## lacunar spinel GaNb₄S₈, geometry optimized at the r²SCAN level
HSE06 + Boltzmann transport with a constant relaxation time results
remark: the same calculation in r2SCAN missed its lab check on Hall coefficients for a constant mean free path
initial slope dρ_H/dB of the ordinary Hall resistivity at 295 K (negative if electron-like): -15.7 ×10⁻¹⁰ m³/C